Calculated properties

| crystal | case | theory | remark | result |
|---|---|---|---|---|
| reaction of Pt(CH3)Cl(CO)2 with HCl to form PtCl2(CO)2 and CH4 in the gas phase | - | PBE0-D3(BJ)//ωB97X-D3(BJ) | the same calculation in ωB97M-V missed its lab check on transition metals' reaction enthalpies | H(products) − H(reactants) at 298 K -67.0 kJ/mol |
| bimolecular gas-phase abstraction step O + RhH(CO)4 → Rh(CO)4 + OH | - | PBE0-D3(BJ)//ωB97X-D3(BJ) | the same calculation in ωB97M-V missed its lab check on transition metals' reaction enthalpies | H(products) − H(reactants) at 298 K -152.0 kJ/mol |
| gas-phase abstraction Pt(MeCp)(CH3)3 + Br → Pt(MeCp)(CH2)(CH3)2 + HBr | - | r2SCAN-D4//ωB97X-D3(BJ) | the same calculation in ωB97M-V missed its lab check on transition metals' reaction enthalpies | H(products) − H(reactants) at 298 K 29.7 kJ/mol |
| reaction of Ti(CH3)Cl3 with H2O2 to form Ti(OOH)Cl3 and CH4 in the gas phase | - | PBE0-D3(BJ)//ωB97X-D3(BJ) | the same calculation in ωB97M-V missed its lab check on transition metals' reaction enthalpies | H(products) − H(reactants) at 298 K -161.1 kJ/mol |
| gas-phase abstraction Cu(P(CH3)3)(acac) + O → Cu(P(CH2)(CH3)2)(acac) + OH | acac: acetylacetonate | ωB97M-V//ωB97X-D3(BJ) | this method missed its lab check on transition metals' reaction enthalpies | H(products) − H(reactants) at 298 K -12.0 kJ/mol; ΔG_rxn (100 °C, 1 bar) -19.3 kJ/mol; ΔG_rxn (200 °C, 1 bar) -21.2 kJ/mol; ΔG_rxn (300 °C, 1 bar) -23.2 kJ/mol; ΔG_rxn (400 °C, 1 bar) -25.2 kJ/mol |
| gas-phase ligand exchange Sb(N(CH3)2)3 + BH3 → SbH(N(CH3)2)2 + BH2N(CH3)2 | - | PW6B95-D3(BJ)//ωB97X-D3(BJ) | not checked against measurements | H(products) − H(reactants) at 298 K -156.7 kJ/mol |
| gas-phase silylation Sc(Me-amd)Cp2 + SiH4 → Sc(SiH3)Cp2 + HMe-amd | HMe-amd: N,N'-dimethylacetamidine, Me-amd: N,N'-dimethylacetamidinate | r2SCAN-D4//ωB97X-D3(BJ) | not checked against measurements | H(products) − H(reactants) at 298 K 182.7 kJ/mol |
| the gas-phase abstraction WOF4 + GeH3 → WOF3 + GeH3F | - | r2SCAN-D4//ωB97X-D3(BJ) | the same calculation in ωB97M-V missed its lab check on transition metals' reaction enthalpies; strong spin-orbit coupling is left out | H(products) − H(reactants) at 298 K 34.7 kJ/mol |
| reaction of Ta(CH3)2Cl2F with HF to form Ta(CH3)Cl2F2 and CH4 in the gas phase | - | PBE0-D3(BJ)//ωB97X-D3(BJ) | the same calculation in ωB97M-V missed its lab check on transition metals' reaction enthalpies | H(products) − H(reactants) at 298 K -170.9 kJ/mol |
| gas-phase reaction Hf(N(CH3)2)3Cp + SiH(NH2)3 → HfH(N(CH3)2)3 + Si(NH2)3(cyclo[CHCHCHCHCH]) | second reactant: a molecular model of a hydride on nitride; surface modeled: silicon nitride | ωB97M-V//ωB97X-D3(BJ) | not checked against measurements | H(products) − H(reactants) at 298 K 150.9 kJ/mol; ΔG_rxn (100 °C, 1 bar) 143.0 kJ/mol; ΔG_rxn (200 °C, 1 bar) 141.0 kJ/mol; ΔG_rxn (300 °C, 1 bar) 139.1 kJ/mol; ΔG_rxn (400 °C, 1 bar) 137.1 kJ/mol |
| gas-phase oxygen transfer Rh(hfac)(CO)2 + N2O → RhO(hfac)(CO)2 + N2 | hfac: hexafluoroacetylacetonate | ωB97M-V//ωB97X-D3(BJ) | this method missed its lab check on transition metals' reaction enthalpies; a species has a lower, rearranged form | H(products) − H(reactants) at 298 K 68.4 kJ/mol; ΔG_rxn (100 °C, 1 bar) 55.6 kJ/mol; ΔG_rxn (200 °C, 1 bar) 52.6 kJ/mol; ΔG_rxn (300 °C, 1 bar) 49.5 kJ/mol; ΔG_rxn (400 °C, 1 bar) 46.4 kJ/mol |
| reaction of SiH2Cl2 with CH3CH2OH to form SiH2ClOCH2CH3 and HCl in the gas phase | - | ωB97M-V//ωB97X-D3(BJ) | - | H(products) − H(reactants) at 298 K -17.3 kJ/mol; ΔG_rxn (100 °C, 1 bar) -12.1 kJ/mol; ΔG_rxn (200 °C, 1 bar) -10.2 kJ/mol; ΔG_rxn (300 °C, 1 bar) -8.3 kJ/mol; ΔG_rxn (400 °C, 1 bar) -6.3 kJ/mol |
| gas-phase silylation Ni(CH2CHCH2)Cp + SiHCl3 → Ni(SiCl3)Cp + CH3CHCH2 | - | PBE0-D3(BJ)//ωB97X-D3(BJ) | not checked against measurements; a ground state's spin is unsure | H(products) − H(reactants) at 298 K 28.1 kJ/mol |
| the gas-phase ligand exchange RhF6 + Zn(C2H5)2 → Rh(C2H5)F5 + Zn(C2H5)F | - | CCSD(T)//ωB97X-D3(BJ) | not checked against measurements; a species has a lower, rearranged form; a species is a high-lying quartet, not what would really form | H(products) − H(reactants) at 298 K -245.4 kJ/mol |
| reaction of WO(OH)Cl3 with H2O to form WO(OH)2Cl2 and HCl in the gas phase | - | PBE0-D3(BJ)//ωB97X-D3(BJ) | the same calculation in ωB97M-V missed its lab check on transition metals' reaction enthalpies | H(products) − H(reactants) at 298 K -1.6 kJ/mol |
| gas-phase silylation Ru(C2H5)Cp(CO)2 + SiH2Cl2 → Ru(SiHCl2)Cp(CO)2 + C2H6 | - | r2SCAN-D4//ωB97X-D3(BJ) | not checked against measurements | H(products) − H(reactants) at 298 K -150.2 kJ/mol |
| gas-phase protolysis Ni(tmeda)Cl2 + (CH3)2NNH2 → Ni(CH3N(CH3)NH)(tmeda)Cl + HCl | tmeda: tetramethylethylenediamine | r2SCAN-D4//ωB97X-D3(BJ) | the same calculation in ωB97M-V missed its lab check on transition metals' reaction enthalpies; a ground state's spin is unsure | H(products) − H(reactants) at 298 K 119.4 kJ/mol |
| gas-phase reaction MoO2(acac)2 + cyclo[NHSiH2NHSiH2] → MoO(cyclo[NSiH2NHSiH2])(acac)2(OH) | second reactant: a molecular model of a silazane ring of two Si; surface modeled: silicon nitride; acac: acetylacetonate | PBE0-D3(BJ)//ωB97X-D3(BJ) (ωB97X-V for some structures) | not checked against measurements; a structure keeps a stray imaginary mode | H(products) − H(reactants) at 298 K 6.8 kJ/mol |
| gas-phase ligand exchange between AlH2(CH3) and SiH4 to form AlH3 and SiH3CH3 | - | r2SCAN-D4//ωB97X-D3(BJ) | not checked against measurements | H(products) − H(reactants) at 298 K 5.5 kJ/mol |
| gas-phase protolysis Ru(CH2CHCH2)2(cod) + HCl → Ru(CH2CHCH2)(cod)Cl + CH3CHCH2 | cod: 1,5-cyclooctadiene | PBE0-D3(BJ)//ωB97X-D3(BJ) | the same calculation in ωB97M-V missed its lab check on transition metals' reaction enthalpies | H(products) − H(reactants) at 298 K -12.6 kJ/mol |
| gas-phase protolytic ligand exchange between TiI4 and CH3C(O)OH forming Ti(CH3C(O)O)I3 and HI | - | r2SCAN-D4//ωB97X-D3(BJ) | the same calculation in ωB97M-V missed its lab check on transition metals' reaction enthalpies | H(products) − H(reactants) at 298 K -2.7 kJ/mol |
| gas-phase oxidative addition Ir(EtCp)(CO) + SiH2Cl2 → Ir(SiH2Cl)(EtCp)Cl(CO) | - | ωB97M-V//ωB97X-D3(BJ) | this method missed its lab check on transition metals' reaction enthalpies; strong spin-orbit coupling is left out | H(products) − H(reactants) at 298 K -227.5 kJ/mol; ΔG_rxn (100 °C, 1 bar) -152.2 kJ/mol; ΔG_rxn (200 °C, 1 bar) -131.5 kJ/mol; ΔG_rxn (300 °C, 1 bar) -110.9 kJ/mol; ΔG_rxn (400 °C, 1 bar) -90.3 kJ/mol |
| gas-phase ligand exchange YCp3 + AlH3 → YHCp2 + AlH2Cp | - | r2SCAN-D4//ωB97X-D3(BJ) | not checked against measurements | H(products) − H(reactants) at 298 K 92.0 kJ/mol |
| gas-phase protolysis TaH3Cp2 + CH3SH → TaH3(CH3S)Cp + CpH | - | PBE0-D3(BJ)//ωB97X-D3(BJ) | the same calculation in ωB97M-V missed its lab check on transition metals' reaction enthalpies | H(products) − H(reactants) at 298 K 111.2 kJ/mol |
| addition OsO4(g) + BCl3(g) → OsO3(BCl2O)Cl(g) | - | PBE0-D3(BJ)//ωB97X-D3(BJ) | not checked against measurements | H(products) − H(reactants) at 298 K 25.4 kJ/mol |
| reaction of NbH3Cl2 with H2 to form NbH4Cl and HCl in the gas phase | - | CCSD(T)//ωB97X-D3(BJ) | the same calculation in ωB97M-V missed its lab check on transition metals' reaction enthalpies | H(products) − H(reactants) at 298 K 205.3 kJ/mol |
| gas-phase ligand exchange MoCp2Cl2 + Si2H6 → MoHCp2Cl + SiH3SiH2Cl | - | PW6B95-D3(BJ)//ωB97X-D3(BJ) | not checked against measurements | H(products) − H(reactants) at 298 K -34.1 kJ/mol |
| the gas-phase insertion SiH2I2 + GeH2 → GeH2ISiH2I | - | r2SCAN-D4//ωB97X-D3(BJ) | - | H(products) − H(reactants) at 298 K -199.3 kJ/mol |
| the gas-phase protolysis Ta(CH3)3Cl2 + CH3CH2OH → Ta(CH3CH2O)(CH3)3Cl + HCl | - | PBE0-D3(BJ)//ωB97X-D3(BJ) | the same calculation in ωB97M-V missed its lab check on transition metals' reaction enthalpies | H(products) − H(reactants) at 298 K -12.9 kJ/mol |
| the gas-phase protolysis Sn(OH)Cl + H2O → Sn(OH)2 + HCl | - | ωB97M-V//ωB97X-D3(BJ) | - | H(products) − H(reactants) at 298 K 63.6 kJ/mol; ΔG_rxn (100 °C, 1 bar) 66.7 kJ/mol; ΔG_rxn (200 °C, 1 bar) 67.4 kJ/mol; ΔG_rxn (300 °C, 1 bar) 68.0 kJ/mol; ΔG_rxn (400 °C, 1 bar) 68.4 kJ/mol |
| the gas-phase ligand exchange NbH3F2 + AlH3 → NbH4F + AlH2F | - | r2SCAN-D4//ωB97X-D3(BJ) | not checked against measurements | H(products) − H(reactants) at 298 K 49.0 kJ/mol |
| gas-phase ligand exchange between AlH(CH3)2 and SnCl4 to form AlH(CH3)Cl and Sn(CH3)Cl3 | - | PBE0-D3(BJ)//ωB97X-D3(BJ) | not checked against measurements | H(products) − H(reactants) at 298 K -100.6 kJ/mol |